gas-phase reaction Ru(hfac)2(CO)2 → Ru(hfac)(CO)2 + hfac, hfac: hexafluoroacetylacetonato; PBE0-D3(BJ); d_min(Ru-O) to the leaving ligand in the reactant 2.042 angstrom; longest ruthenium-oxygen distance to the departing ligand in the reactant 2.065 angstrom; total Wiberg-Mayer bond order to the leaving ligand 0.71; net charge on the dissociating ligand in the undissociated reactant from Bader analysis -0.63 e; bond snapping energy (electronic, unrelaxed fragments) 469 kJ/mol